Calculated properties

HSEsol run on BaTe (space group Pm-3m) finished: calculated least direct gap = 1.60 eV, calculated band gap with spin-orbit coupling = 1.28 eV, density = 6.05 g/cm³, energy above competing phases = 141 meV/atom; vs lab value: BaTe (phase not stated): density 5.13 g/cm³ (cubic)
hybrid DFT (HSE06) run on SrPb3Se4 (space group Pm-3m) finished: calculated least direct gap = 0.84 eV
HSE06+D3 run on FrBeHBr2 (space group P212121) finished: calculated least direct gap = 5.94 eV, calculated band gap with spin-orbit coupling = 5.78 eV, density = 4.76 g/cm³, energy above competing phases = 34 meV/atom
r2SCANh run on Hf4Sb2O13 (space group Ima2) finished: calculated least direct gap = 2.24 eV, calculated band gap with spin-orbit coupling = 2.18 eV, density = 9.33 g/cm³, energy above competing phases = 33 meV/atom
DFT (r2SCAN) run on MnFeS2 (space group P-4m2) finished: calculated least direct gap = 0.42 eV
DFT (r2SCAN) run on Y5Mo2O12 (space group C2/m) finished: calculated least direct gap = 0.33 eV
hybrid DFT (HSE06) run on β-Bi2O3 finished: calculated least direct gap = 2.68 eV; vs lab value: band gap 2.58 eV (β, tetragonal)
DFT (r2SCAN) run on Ba3SrCuO5 (space group Cmcm) finished: calculated least direct gap = 1.07 eV
hybrid DFT (HSE06) run on AgBr (space group Pm-3m) finished: calculated least direct gap = 1.54 eV, density = 5.45 g/cm³, energy above competing phases = 210 meV/atom; vs lab value: AgBr (bromargyrite, Fm-3m): density 6.3 g/cm³; AgBr (phase not stated): smallest direct gap 4.44 eV (4.2 K, exciton peak plus binding energy, optical absorption)
hybrid DFT (HSE06) run on H (space group P63/mmc) finished: calculated least direct gap = 10.37 eV; vs lab value: H2 (solid, P63/mmc): band gap 15.0 eV (solid molecular hydrogen)
hybrid DFT (HSE06) run on TlBiO2 (space group Pmc21) finished: calculated least direct gap = 2.62 eV
hybrid DFT (HSE06) run on BaCO3 (space group Pmmn) finished: calculated least direct gap = 6.55 eV
DFT (r2SCAN) run on Ta2VO6(AsO4) (space group Cm) finished: calculated least direct gap = 3.23 eV
hybrid DFT (HSE06) run on PbHfWO6 (space group Pc) finished: calculated least direct gap = 4.01 eV, density = 9.17 g/cm³, energy above competing phases = 113 meV/atom
hybrid DFT (HSE06) run on SrOsF8 (space group P-42m) finished: calculated least direct gap = 2.31 eV
DFT (r2SCAN) run on TlNbO4 (space group C2/c) finished: calculated least direct gap = 2.22 eV
hybrid DFT (HSE06) run on β-PdCl2 (space group R-3) finished: calculated least direct gap = 2.63 eV
DFT (r2SCAN) run on CaMnSi (space group P4/nmm) finished: calculated least direct gap = 0.14 eV
DFT (r2SCAN) run on CsNbTeO6 (space group Imma) finished: calculated least direct gap = 3.29 eV
hybrid DFT (HSE06) run on RbCdGeAs2 (space group P-1) finished: calculated least direct gap = 1.41 eV
hybrid DFT (HSE06) run on Cs2AgNbS4 (space group Fddd) finished: calculated least direct gap = 3.27 eV
hybrid DFT (HSE06) run on BaPb2WO6 (space group P21/m) finished: calculated least direct gap = 3.75 eV
hybrid DFT (HSE06) run on CsLaHgS3 (space group Cmcm) finished: calculated least direct gap = 2.96 eV
hybrid DFT (HSE06) run on Ca2BN2Br (space group R-3m) finished: calculated least direct gap = 4.48 eV, density = 2.95 g/cm³, energy above competing phases = -42 meV/atom